Simulation summary

crystal, symmetry, theory, result
hexagonal Pr₃B₂O₆Cl₃, P6₃/m, r²SCAN, density of states effective mass for electrons 8.1 m₀; NC (300 K) 5.8e+20 cm^-3; energy separation to the next conduction band 0.00 eV; hole effective mass mh* 2.7 m₀; hole DOS mass mdh 4.8 m₀; effective valence band density of states (300 K) 2.6e+20 cm^-3
triclinic CdCuAg₂Cl₆, P1, r²SCAN, density of states effective mass for electrons 10 m₀; NC (300 K) 8e+20 cm^-3; separation between the lowest conduction band and the next one of the same spin 1.99 eV; hole effective mass mh* 15 m₀; hole DOS mass mdh 12 m₀; effective valence band density of states (300 K) 1.1e+21 cm^-3